DFT results

Crystal, Space group, Case, Method, Remark, Result
LiNd2AgSb4, P-4m2, -, PET-OMat-S (machine-learned potential), without LO-TO splitting, ω_max(Γ) 321 cm-1
hexagonal Ti2AlN3, #186, -, DFT-PBE, -, theoretical Eg 0.00 eV
trigonal YIn2N3, #164, -, PET-MAD-S 1.6 (machine-learned potential), -, bulk modulus B 167 GPa
trigonal ordered HfS0.25Se1.75, #156, (0001) plane strained biaxially by -1%, DFT (LDA), doubtful: the gap is so narrow that the bands may be crossed or inverted, theoretical lowest direct bandgap 1.046 eV
monoclinic MgCdCu4O6, #8, -, CHGNet 0.3.0 (machine-learned potential), -, bulk modulus B 115 GPa
tetragonal ordered Ge0.2Si0.8C, #82, -, PET-MAD-S 1.6 (machine-learned potential), -, isotropic shear modulus μ (Hill approximation) 170.8 GPa; Young's modulus (Voigt–Reuss–Hill average) 398.9 GPa; stiffness matrix element C11 391.7 GPa; stiffness matrix element C12 84.54 GPa; stiffness matrix element C13 123.5 GPa; stiffness matrix element C33 352.5 GPa
rhombohedral Hf4C3N, #166, (11-20) plane strained biaxially by -1.2%, DFT-PBEsol, -, unit-cell edge length a 3.218 Å; cell length c 31.30 Å; crystal density 13.44 g/cm^3; mean nearest-neighbour (NN) spacing 2.244 Å; minimum first-shell coordination distance d_min of C 2.226 Å; longest C–X distance (X = first-shell neighbor) 2.320 Å
rhombohedral In6AlP4As3, #160, -0.5% axial strain in the [0001] direction, DFT (LDA), -, theoretical lowest direct bandgap 0.264 eV